Task: estimate the ωB97M-V/SMD//B3LYP-D4 with no outer waters and a literature proton hydration energy result for the acid dissociation [Ga(C2HO4)(H2O)5]²⁺ ⇌ [Ga(C2O4)(H2O)4]⁺ + H2O + H⁺ in water (ligand, in any protonation state: oxalate) (remark: this method missed its lab check; the method's mean absolute error on like measurements is 4.1 log units).
Answer: acid dissociation exponent at 25 °C -9.5 and standard Gibbs energy of reaction (ΔrG°) at 25 °C -54.3 kJ/mol

Q: What does ωB97M-V/C-PCM//B3LYP-D4 with no outer waters and a literature proton hydration energy give for the deprotonation of [SnCl2(OH)2(H2O)2] to [SnCl2(OH)3(H2O)]⁻ and H⁺ in aqueous solution (remark: the same calculation in ωB97M-V/SMD missed its lab check)?
A: The acid dissociation exponent at 25 °C is -0.8.

Q: What does LC-ωPBE-D3(BJ)/SMD//B3LYP-D4 with no outer waters and a literature proton hydration energy give for the ionization equilibrium [NbOCl2(OH)2(H2O)]⁻ ⇌ H⁺ + [NbOCl2(OH)3]²⁻ in water (remark: the same calculation in ωB97M-V/SMD missed its lab check; the method's mean absolute error on like measurements is 4.1 log units)?
A: The acid dissociation exponent at 25 °C is 7.8.

Q: What does r²SCAN-D4/SMD//B3LYP-D4 with 12 explicit outer waters give for the aqueous equilibrium [Al(OH)3(H2O)2] ⇌ [Al(OH)4]⁻ + H2O + H⁺ (remark: the same calculation in ωB97M-V/SMD missed its lab check; the method's mean absolute error on like measurements is 2.6 log units)?
A: The acid dissociation exponent at 25 °C is 4.5.

Task: estimate the ωB97M-V/C-PCM//B3LYP-D4 with no outer waters and a literature proton hydration energy result for the aqueous equilibrium [In(C10H12N2O8)(H2O)2]⁻ ⇌ [In(C10H12N2O8)(OH)]²⁻ + H2O + H⁺ (ligand, in any protonation state: ethylenediaminetetraacetate) (remark: the same calculation in ωB97M-V/SMD missed its lab check).
Answer: acid dissociation exponent at 25 °C 8.5

Q: What does ωB97M-V/SMD//B3LYP-D4 with no outer waters and a literature proton hydration energy give for the ionization equilibrium [WO2F3(H2O)]⁻ ⇌ H⁺ + [WO2F3(OH)]²⁻ in water (remark: this method missed its lab check; the method's mean absolute error on like measurements is 4.1 log units)?
A: The acid dissociation exponent at 25 °C is 6.4 and the standard Gibbs energy of reaction (ΔrG°) at 25 °C is 36.3 kJ/mol.

Task: estimate the r²SCAN-D4/SMD//B3LYP-D4 with 12 explicit outer waters result for [Ru(NH3)(H2O)5]3+ = [Ru(NH3)(OH)(H2O)4]2+ + H+ (aqueous) (remark: the same calculation in ωB97M-V/SMD missed its lab check; the method's mean absolute error on like measurements is 2.6 log units).
Answer: acid dissociation exponent at 25 °C 1.2

Q: What does DLPNO-CCSD(T)/CBS//B3LYP-D4 plus ωB97M-V/SMD solvation with no outer waters and a literature proton hydration energy give for the aqueous equilibrium [Bi(NH3)(H2O)7]³⁺ ⇌ [Bi(NH3)(OH)(H2O)5]²⁺ + H2O + H⁺ (remark: the same calculation in ωB97M-V/SMD missed its lab check; the method's mean absolute error on like measurements is 4.4 log units)?
A: The acid dissociation exponent at 25 °C is -2.9.

Task: estimate the ωB97M-V/SMD//B3LYP-D4 with 12 explicit outer waters plus a DLPNO-CCSD(T) correction found without them result for the aqueous equilibrium [AuCl3(H2O)] ⇌ [AuCl3(OH)]⁻ + H⁺ (remark: the same calculation in ωB97M-V/SMD missed its lab check; the method's mean absolute error on like measurements is 1.9 log units).
Answer: acid dissociation exponent at 25 °C 0.6

Q: What does r²SCAN-D4/SMD//B3LYP-D4 with no outer waters and a literature proton hydration energy give for the formation of [SbF(OH)4]²⁻ and H⁺ from [SbF(OH)3]⁻ and H2O in water (remark: the same calculation in ωB97M-V/SMD missed its lab check; the method's mean absolute error on like measurements is 4.0 log units)?
A: The acid dissociation exponent at 25 °C is 24.7.

Task: estimate the DLPNO-CCSD(T)/CBS//B3LYP-D4 plus ωB97M-V/SMD solvation with no outer waters and a literature proton hydration energy result for the deprotonation of [SnF3(OH)(H2O)2] to [SnF3(OH)2(H2O)]⁻ and H⁺ in aqueous solution (remark: the same calculation in ωB97M-V/SMD missed its lab check; the method's mean absolute error on like measurements is 4.4 log units).
Answer: acid dissociation exponent at 25 °C 1.1

Task: estimate the PBE0-D3(BJ)/SMD//B3LYP-D4 with no outer waters and a literature proton hydration energy result for the proton dissociation step [Bi(OH)(H2O)5]^2+ <=> [Bi(OH)2(H2O)4]^+ + H^+ in water (remark: the same calculation in ωB97M-V/SMD missed its lab check; the method's mean absolute error on like measurements is 4.1 log units).
Answer: acid dissociation exponent at 25 °C 2.5

Task: estimate the PBE0-D3(BJ)/SMD//B3LYP-D4 with no outer waters and a literature proton hydration energy result for the loss of H⁺ from [Au(OH)2(H2O)2]⁺ to give [Au(OH)3(H2O)] in water (remark: the same calculation in ωB97M-V/SMD missed its lab check; the method's mean absolute error on like measurements is 4.1 log units).
Answer: acid dissociation exponent at 25 °C -1.4

Task: estimate the ωB97M-V/C-PCM//B3LYP-D4 with no outer waters and a literature proton hydration energy result for the loss of H⁺ from [AlCl2(H2O)4]⁺ to give [AlCl2(OH)(H2O)3] in water (remark: the same calculation in ωB97M-V/SMD missed its lab check; a structure keeps a stray imaginary mode).
Answer: acid dissociation exponent at 25 °C -1.1

Task: estimate the ωB97M-V/SMD//B3LYP-D4 with no outer waters and a literature proton hydration energy result for the proton dissociation step [Ru(NH3)5(H2O)]^2+ <=> [Ru(NH3)5(OH)]^+ + H^+ in water (remark: this method missed its lab check; the method's mean absolute error on like measurements is 4.1 log units).
Answer: acid dissociation exponent at 25 °C 13.9 and standard Gibbs energy of reaction (ΔrG°) at 25 °C 79.1 kJ/mol

Task: estimate the ωB97M-V/SMD//B3LYP-D4 with 12 explicit outer waters result for the aqueous equilibrium [Zr(C3H2O4)(OH)2(H2O)4] ⇌ [Zr(C3H2O4)(OH)3(H2O)]⁻ + 2 H2O + H⁺ (ligand, in any protonation state: malonate) (remark: this method missed its lab check; the method's mean absolute error on like measurements is 1.6 log units).
Answer: acid dissociation exponent at 25 °C 5.8 and standard Gibbs energy of reaction (ΔrG°) at 25 °C 33.3 kJ/mol